DFT results

| Crystal | Space group | Case | Method | Remark | Result |
|---|---|---|---|---|---|
| CaCu<sub>2</sub>Sb<sub>2</sub>O<sub>4</sub>Se<sub>2</sub> | C2/m, #12 | bismuth replacing antimony (Bi<sub>Sb</sub>), 1 in 8 | PET-MAD-S 1.6 (machine-learned potential) | doubtful: it includes the strain energy of another functional's geometry | substitution energy 0.24 eV |
| RhPt<sub>2</sub>Zn | R-3m, #166 | - | HSE06 | - | magnetic moment 0.38 μB/atom |